Compound & Symmetry & System & Theory & Remark & Result \\
\hline
amorphous 4:1:1 indium-gallium-zinc oxide & - & O atom (bonded to 3 In and 1 Ga; 3.27 Å from the defect) at an O vacancy (charge 0; the missing O was bonded to 3 In and 1 Zn; nearest metals In at 1.9 Å, In at 2.2 Å, Zn at 2.5 Å, In at 2.6 Å and Ga at 3.2 Å) & r²SCAN & such values missed their lab check; a learned potential made the glass; the sign means little, as η is near 1 & ¹⁷O quadrupole coupling constant (C_Q) -2.07 MHz; quadrupolar asymmetry parameter ηQ 0.94 \\
regular C-C bond plus S near the SiO2-on-4H-SiC interface, polar faces, model 4 & - & 1.1 Å inside 4H-SiC from interface 1, SiO2/4H-SiC on the (0001) Si face & HISS & one site in one model; the defect moves or rebonds away from this site; not checked against measurements & passivation reaction energy (negative if exothermic) exchanging atoms with orthorhombic S8 (Fermi level at mid-gap of 4H-SiC) 1.30 eV; passivation reaction energy (negative if exothermic) from H2S, releasing H2 (Fermi level at mid-gap of 4H-SiC) 1.79 eV \\
BN & F-43m & C on B's site next to Si on B's site, in its lowest form at each charge & HSE06 & the pair may not be bound; not checked against measurements & shift of the defect formation energy on -1.5% hydrostatic volume change, q = +2, Fermi level pinned at the valence band maximum 230 meV; shift of the defect formation energy on +1.5% hydrostatic volume change, q = +2, Fermi level pinned at the valence band maximum -222 meV; E_f(ε) − E_f(0) for charge state q = +2 with EF at the VBM, biaxial strain ε = -2% in the (001) plane, most favorable orientation 679 meV; E_f(ε) − E_f(0) for charge state q = +2 with EF at the VBM, biaxial strain ε = +2% in the (001) plane, most favorable orientation -116 meV; formation enthalpy change of the defect in charge state +2 with uniaxial loading along [110] to -1% strain, preferred orientation, Fermi energy at the valence-band edge 219 meV; formation enthalpy change of the defect in charge state +2 with uniaxial loading along [110] to +1% strain, preferred orientation, Fermi energy at the valence-band edge -31 meV \\
amorphous indium zinc oxide with an atomic In:Zn ratio of 1:1 & - & In atom (bonded to 5 O at 2.08 to 2.34 Å), quenched structure 7, no defects & r²SCAN with semicore states & such values missed their lab check, which had only other elements; a learned potential made the glass & QCC C_Q for In-115 -192 MHz \\
(111) surface of copper, initially bare, with 4.6 fluorine atoms added per square nanometer & - & recoil ejection of Cu from the surface, Cu pushed directly away from the surface along its normal, 9 Cu-Cu and 1 Cu-F bonds holding it, 1.45 Å beneath the uppermost atom, 0.66 nm² cell at 0 K & r²SCAN molecular dynamics & this method missed its lab check on differences between elements' cohesive energies; may be off, as the trajectory didn't conserve energy well; it probably has to squeeze past another atom; from the kinematics of one elastic head-on hit from behind, so not a sputtering threshold & minimum He ion energy needed to transfer the threshold recoil energy 24.6 eV; minimum Ne ion energy needed to transfer the threshold recoil energy 7.51 eV; minimum Ar ion energy needed to transfer the threshold recoil energy 5.80 eV; minimum Kr ion energy needed to transfer the threshold recoil energy 5.60 eV; minimum Xe ion energy needed to transfer the threshold recoil energy 6.25 eV; critical electron-beam energy for recoil ejection 140 keV \\
CHCHCHCHCH on the mixed cobalt/silicon-terminated CoSi2 (110) surface & - & - & r²SCAN+rVV10//rev-vdW-DF2 & the same calculation in rev-vdW-DF2 missed its lab check & reaction energy of formation from gaseous CH4 and gaseous H2 5.37 eV \\
IrSi & Pnma & Fe_i & RPBE on r²SCAN geometries & not checked against measurements & E_sol(Fe) vs. bulk Fe 1.15 eV \\
Al2O3/GaN(0001) stack & - & Al atom (bonded to 1 H at 1.62 Å and 4 O at 1.86 to 1.91 Å; bonded to the added H; 4.3 Å into the amorphous Al2O3 from the interface at the Ga face (0001) of GaN) at interstitial H (charge -1; 5.2 Å into the amorphous Al2O3 from the interface at the Ga face (0001) of GaN) in a stack & PBEsol ΔSCF on HSE06 geometries & atoms' shifts narrowly missed their lab check; one small model of the interface; the glass has partly ordered; atoms move off their sites; the frozen core made Al's shifts 12% off in test molecules & Al 2p CLS vs. mean BE inside defect-free a-Al2O3 -1.20 eV; initial-state part of ΔEB(Al 2p) w.r.t. the mean EB of interior sites in amorphous Al2O3 with the defect absent -0.95 eV; Al 2p final-state shift, referenced to the mean peak position in the interior of the pristine amorphous Al2O3 -0.25 eV \\
aqueous-phase attack of the H2PO4⁻ ion that cleaves the Si–N bond of Si(NH2)(OH)2-NH2 (a cluster representing silicon nitride) & - & extra explicit waters: 3, etchant: 1 M, mechanism: associative & ωB97M-V/C-PCM//B3LYP-D4 & this method missed its lab check & Gibbs free energy of the reactant complex relative to the separated reactants at 25 °C 10.0 kJ mol⁻¹; ΔG‡(TS1) vs. separated reactants (Si–O formation, 25 °C) 39.2 kJ mol⁻¹; Gibbs free energy at 25 °C of adduct intermediate Int1 referenced to the infinitely separated reactants 31.8 kJ mol⁻¹; Gibbs energy ΔG of transition state 2 (transfer of hydrogen) relative to the infinitely separated reactants at 25 °C 38.9 kJ mol⁻¹; G(INT2, adduct) − G(separated reactants) at 25 °C -22.2 kJ mol⁻¹; Gibbs free energy change from the isolated reactants to transition state 3 (silicon–nitrogen bond scission) at 25 °C -19.4 kJ mol⁻¹ \\
an O vacancy with added 2 H near the interface of amorphous HfO2 on amorphous SiO2 & - & 1.2 Å into the amorphous HfO2 from interface 1 & HSE06 & one site in one model; a metastable level; a nearby site is lower; a lower state of another sort isn't counted; this method missed its lab check & +2/+1 CTL referenced to the VBM of amorphous HfO2 4.60 eV; +1/0 CTL referenced to the VBM of amorphous HfO2 2.19 eV \\
amorphous 1:3:6 indium-gallium-zinc oxide & - & O atom (bonded to 1 Ga and 3 Zn; 2.59 Å from the defect) at interstitial H (charge -1; as H on metal; nearest metals In at 1.8 Å, Zn at 1.9 Å, Zn at 2.5 Å, Zn at 3.0 Å and Zn at 3.0 Å) & LAK on r²SCAN geometries & such values missed their lab check; a learned potential made the glass; usually not the lowest form at this charge & ¹⁷O quadrupole coupling constant (C_Q) 2.16 MHz \\
amorphous gallium zinc oxide with an atomic Ga:Zn ratio of 1:2 & - & O atom (bonded to 4 Zn; 3.66 Å from the defect) at an O vacancy holding one H (charge +1; as H on metal; the missing O was bonded to 1 Ga and 3 Zn; nearest metals Ga at 1.7 Å, Zn at 2.2 Å, Zn at 2.3 Å, Zn at 2.6 Å and Zn at 3.4 Å) & r²SCAN & such values missed their lab check; a learned potential made the glass & ¹⁷O quadrupole coupling constant (C_Q) 3.97 MHz; quadrupolar asymmetry parameter ηQ 0.14 \\
wurtzite CdSe & - & Sr_Cd, at the chemical-potential limit giving the lowest formation energy, Δμ(Sr) = -4.74 eV, Δμ(Cd) = -1.45 eV (elemental references) & r²SCAN+rVV10 with HSE06 band edges & not checked against measurements & formation energy at the VBM for charge state +1 1.81 eV; formation energy at the VBM for charge state 0 1.06 eV \\
amorphous In-Ga-Zn oxide (In:Ga:Zn = 5:1:3) & - & Zn atom (bonded to 4 O; 3.35 Å from the defect) at interstitial H (charge -1; as H on metal; nearest metals In at 1.8 Å, In at 1.9 Å, Zn at 2.8 Å, Ga at 2.9 Å and Zn at 3.2 Å) & r²SCAN & not checked against measurements; a learned potential made the glass; usually not the lowest form at this charge; without the cell's charged background, about 0.2 eV higher per unit of positive charge; with the core hole its sign may differ & Zn 1s BE shift (initial state only) vs. mean Zn BE of the defect-free film 0.32 eV; ΔEB(Zn 1s, initial state) with respect to the same site in the defect-free cell -0.02 eV \\
am-Ta2O5 with a surface OH concentration of 4.7 per nm² & - & O atom (in C2H3O2; bonded to C, and to Ta of the surface) of reacted acetic acid (split into C2H3O2 (on Ta) and H (on O)), adsorption density 0.79 nm⁻² & HSE06 ΔSCF on r²SCAN+rVV10 geometries & its lab check passed, but had no case like this; one small patch, and a learned potential made the glass; the surface is metastable, as it has a lower form; other products may be lower & O 1s binding energy (referenced to the vacuum level of the adsorbate-free surface, calibrated to one measured line) 536.42 eV; O 1s BE shift from the substrate signal 1.10 eV \\
hydroxylated monoclinic HfO2(-111), with 2.3 terminal OH and 2.3 bridging OH per nm², then modified (OH replaced by F: 4.6 per nm²) & - & recoil ejection of Hf from the surface, kick along the outward normal to the Hf atom, which has 5 Hf-O and 2 Hf-F bonds to the surface and lies 1.19 Å below the highest atom, 1.31 nm² cell at 0 K, one trajectory after a recoil of 22.85 eV, the departing fragment being the kicked atoms with any ligands that hung on them, less any that have broken away & r²SCAN molecular dynamics & - & fragment rise at 134.2 fs 3.52 Å; fragment rise at 172.46 fs 4.02 Å; fragment rise at 203.73 fs 4.52 Å; fragment rise at 240.24 fs 5.01 Å \\
substrate-free HfO2 film with a thickness of 6 cation layers, cut parallel to the (111) plane of the polar Pca21 crystal & - & polar axis c, with 1 × (OH⁻ added on the positive face and H⁺ added on the negative face), doped with 1 Al for Hf and 1 interstitial H per 45 Å² cell, dopants in the outermost cation layer at the polarization's negative face & LDA on r²SCAN+rVV10 geometries & not checked against measurements; includes a lasting rearrangement of the host; sensitive to the arrangement of H & ΔE_vac(doped) − ΔE_vac(undoped) with ΔE_vac taken as positive minus negative polar face -0.74 eV \\
a single Ni adatom at a B step (with a triangular microfacet) of Zr(0001) & - & - & transition-state theory on PBEsol & the same calculation in r2SCAN+rVV10 missed its lab check on barriers; the adatom is metastable, as it's lower once it enters or rearranges the surface & jump rate per path over the step edge to the lower terrace at 25 °C 4.9e-11 s⁻¹; jump rate per path over the step edge to the lower terrace at 100 °C 1.9e-06 s⁻¹; jump rate per path over the step edge to the lower terrace at 250 °C 0.32 s⁻¹; jump rate per path over the step edge to the lower terrace at 400 °C 250 s⁻¹ \\
GaN & - & In_Ga–F_i complex, charge 0, spin 1/2, about C1 symmetry, nucleus: Ga with 4 N at 1.93 to 1.99 Å and 1 F at 2.01 Å, 1.99 Å from the atom with the most spin & PBEsol on HSE06 geometries & this charge is never the stable one; the isotropic part lacks core polarization & isotropic hyperfine parameter a(⁶⁹Ga) -51.5 MHz; axial hyperfine coupling constant b of ⁶⁹Ga (with A∥ = a + 2b) -0.91 MHz \\
4H-SiC & P63mc & S on C's site next to interstitial N, 4H polytype, charge +1, on the C site with 4 Si at 1.88 to 1.90 Å & r²SCAN & - & QTAIM charge of a single Si atom 1.6 Å away from the defect centre 2.74 e; QTAIM charge of a single Si atom 1.8 Å away from the defect centre 2.73 e; QTAIM charge of a single C atom 2.0 Å away from the defect centre -1.65 e; avg. Bader charge (2 C sites, 2.6 Å from defect center) -2.72 e; QTAIM charge of a single Si atom 2.7 Å away from the defect centre 2.82 e; QTAIM charge of a single Si atom 2.8 Å away from the defect centre 2.77 e \\
gas-phase abstraction channel Ni(dmap)2 + CH3 → Ni(CH3N(CH3)CHCH(CH3)O)(dmap) + CH4 & - & dmap: 1-dimethylamino-2-propoxide & ωB97M-V//ωB97X-D3(BJ) & this method missed its lab check on activation energies & activation enthalpy at 298 K relative to the separated reactants on the doublet surface 45.6 kJ mol⁻¹ \\
Ruddlesden-Popper-type Sr4Zr3O10 & - & -2% biaxially strained (001) film, P21/c structure, axes as in the high-symmetry RP parent cell, a ≤ b & PBEsol on r²SCAN+rVV10 geometries & this method missed its lab check; the Ruddlesden-Popper cell can't hold tilts that may lower it & optical dielectric constant ε_opt (E ∥ a) 4.48; high-frequency dielectric constant along b 4.48; ε∞ (E ∥ c) 4.45 \\
bixbyite Dy2O3 & - & vanadium replacing dysprosium, substitutional on Wyckoff letter d (multiplicity 24), surrounded by 6 oxygen atoms averaging 2.28 Å away & G0W0 from r²SCAN + r²SCAN relaxation energies & less sure for a partly filled d or f shell; the host's gap may be too narrow; not converged with the cell's size; not checked against measurements & (+2/+1) double donor level above the valence band 2.23 eV \\
gas-phase dissociation Cu(nacnac)(SMe2) → Cu(nacnac) + Me2S & - & nacnac: N,N'-dimethyl-2,4-pentanediiminato & PBE0-D3(BJ)//ωB97X-D3(BJ) & not checked against measurements & BDE at 0 K 1.02 eV \\
hexagonal La2O3 & P-3m1 & vacancy of O next to interstitial H, charge +1, at a 6-fold site of O, D3d symmetry & PBEsol at r²SCAN's lattice & the H fills the vacancy & ⟨d(H–La)⟩ (defect H, 6 neighbors, 70-site cell, 1 k-point) 2.821 Å \\
isolated slab with 6 metal-atom layers built from bulk P42/nmc HfO2 in the (101) orientation & - & both faces clean, 1 O vacancy and 2 substitutional Lu (Hf site, mid-film) per 45 Å² cell, (hkl) in the 3.6 × 3.6 × 5.2 Å setting & r²SCAN on r²SCAN+rVV10 geometries & not checked against measurements; includes the doped film's leaving its phase & absolute change in vacuum-level offset upon doping 1.04 eV \\
reaction Rh(C2H4)2Cp(g) + 5 HCOOH(g) → Rh(s) + 2 C2H4(g) + 10 CO(g) + 15/2 H2(g) & - & - & RPBE//rev-vdW-DF2 & this method missed its lab check, putting depositions too far uphill & reaction energy (electronic) 10.00 eV; Gibbs reaction energy at 200 °C, all gases at 1 bar each -1.16 eV; Gibbs reaction energy at 300 °C, all gases at 1 bar each -3.05 eV; Gibbs reaction energy at 400 °C, all gases at 1 bar each -4.95 eV \\
Al2O3 on In0.5Ga0.5As(001) (cation-term.) & - & Al atom (bonded to 4 O at 1.75 to 1.80 Å; 2.0 Å from the defect's centre; 3.4 Å into the amorphous Al2O3 from the interface) at an O vacancy (charge +2; 1.7 Å into the amorphous Al2O3 from the interface) in a stack & HSE06 ΔSCF & atoms' shifts narrowly missed their lab check; one small model of the interface; the alloy is an ordered stand-in; the frozen core made Al's shifts 12% off in test molecules & Al 2p CLS vs. mean BE inside defect-free a-Al2O3 1.05 eV \\
(Ba,Nb)-codoped HfO2 in the non-polar Pbcn phase, with Ba on 3.12% and Nb on 6.25% of cation sites & - & 0 GPa, Hf29Nb2BaO64 quasirandom supercell, single configuration & HSE06 on r²SCAN+rVV10 geometries & not checked against measurements & highest occupied energy level vs. that of the polar Pca2_1 polymorph, aligned on the anions -0.40 eV; conduction-band-minimum shift from the polar Pca21 phase's value, anion-aligned 0.20 eV \\
the product complex of the gas-phase ligand exchange GaF3 + SiCl(CH3)3 → GaClF2 + SiF(CH3)3 & - & singlet & PW6B95-D3(BJ)//ωB97X-D3(BJ) & not checked against measurements & H(298 K) − ΣH(free reactants, 298 K) -152.1 kJ mol⁻¹ \\
the aqueous cleavage of the Si-N bond of Si(NH2)2(OH)-NHSiH3 (a cluster model of silicon nitride) by water & - & no further explicit waters, etchant at 1 mol/L, associative path & ωB97M-V/C-PCM//B3LYP-D4 & this method missed its lab check; the change with temperature is unreliable; probably overstates the barrier, as another protonated group would leave first; ωB97M-V's Si-N barriers are far below those from measured etch rates & log10 of the pseudo-first-order Eyring rate constant per bond in s⁻¹ at 80 °C in pure water -3.8; log10 of the pseudo-first-order Eyring rate constant per bond in s⁻¹ at 160 °C in pure water -1.5 \\
GaAl3P4 & P-43m & O_P, chemically ordered alloy & HSE06 & a charge may not be stable; this method missed its lab check on levels & FWHM at 300 K of the luminescence from hole capture by a centre of charge 0 0.42 eV \\